DFT results

- gaseous Sb(OH)(OiPr)2, name: hydroxodiisopropoxoantimony: ωB97X-D3(BJ) length of the shortest bond between central Sb and ligand O 1.939 Å, longest centre–ligand distance r_max(Sb–O) 1.953 Å, smallest ∠(O–Sb–O) 90 °, largest ∠O–Sb–O 101 °